Computed values

- ZnO, (110) film, about 10 Å thick, with Ni for the outermost Zn: DFT-PBE mean distance to the nearest neighbour 1.926 Å, height between the outermost atoms 7.967 Å, distance from a replaced site to the nearest atom of the rest of the film 1.802 Å
- CuPt-ordered InAlP$_2$(11-20) surface, thickness t = 10.0 Å: DFT-PBEsol mean distance to the nearest neighbour 2.392 Å, distance between the film's outermost nuclei 8.708 Å, shortest distance between two atoms 2.330 Å
- Zr$_3$TiN$_2$(010) surface in Amm2, thickness t = 11.5 Å: DFT-PBE mean distance to the nearest neighbour 2.177 Å, distance between the film's outermost nuclei 10.50 Å, shortest distance between two atoms 2.096 Å
- RhAl$_3$(11-20) surface in P-6m2, thickness t = 7.3 Å: DFT-PBEsol mean distance to the nearest neighbour 2.525 Å, distance between the film's outermost nuclei 5.791 Å, shortest distance between two atoms 2.435 Å
- ZrPtS$_2$Te$_2$ in Pm, nanosheet, layer count 2: rev-vdW-DF2 mean distance to the nearest neighbour 2.554 Å, height between the outermost atoms 9.792 Å, mean spacing of the layers 6.251 Å
- MnCo(11-20) surface in P-6m2, thickness t = 6.1 Å: DFT-PBEsol (remark: doubtful) mean distance to the nearest neighbour 2.323 Å, distance between the film's outermost nuclei 4.664 Å, shortest distance between two atoms 2.294 Å
- CdBiO$_2$Cl in P2$_1$/m, nanosheet, layer count 2: PBE+D3(BJ) mean distance to the nearest neighbour 2.241 Å, height between the outermost atoms 12.13 Å, mean spacing of the layers 6.037 Å
- InAlN$_2$(100) surface in Pna2$_1$, thickness t = 8.6 Å: DFT-PBEsol mean distance to the nearest neighbour 1.894 Å, distance between the film's outermost nuclei 6.823 Å, shortest distance between two atoms 1.766 Å
- AlYO3 in P3m1, (11-20) surface, 8.3 Å film: DFT (LDA) mean distance to the nearest neighbour 1.866 Å, distance between the film's outermost nuclei 7.384 Å, shortest distance between two atoms 1.733 Å
- Mg$_4$Ag$_5$Cd(110) surface in P4/mmm, thickness t = 7.1 Å: DFT-PBE mean distance to the nearest neighbour 2.850 Å, distance between the film's outermost nuclei 5.349 Å, shortest distance between two atoms 2.814 Å
- InGaO$_3$(0001) surface in R-3, thickness t = 19.1 Å: DFT-PBE mean distance to the nearest neighbour 2.012 Å, distance between the film's outermost nuclei 17.00 Å, shortest distance between two atoms 1.942 Å
- HfZrSe$_2$Te$_2$ in Pm, nanosheet, layer count 2: PBE+D3(BJ) mean distance to the nearest neighbour 2.736 Å, height between the outermost atoms 9.778 Å, mean spacing of the layers 6.377 Å
- TiFeCl6 in R3, sheet, 1 layer: rev-vdW-DF2 mean distance to the nearest neighbour 2.374 Å, height between the outermost atoms 2.760 Å, lattice constant a 6.022 Å
- fluorite cadmium fluoride(111) surface in Fm-3m, thickness t = 9.5 Å: DFT-PBE mean distance to the nearest neighbour 2.379 Å, distance between the film's outermost nuclei 7.975 Å, shortest distance between two atoms 2.378 Å
- cubic gallium arsenide(110) surface, thickness t = 8.0 Å: DFT-r2SCAN mean distance to the nearest neighbour 2.434 Å, distance between the film's outermost nuclei 6.511 Å, shortest distance between two atoms 2.420 Å
- titanium monosilicide (TiSi), (100)-oriented slab, thickness ~7 Å, Hf replacing the outermost Ti atoms: DFT-PBEsol mean distance to the nearest neighbour 2.665 Å, height between the outermost atoms 5.767 Å, distance from a replaced site to the nearest atom of the rest of the film 2.723 Å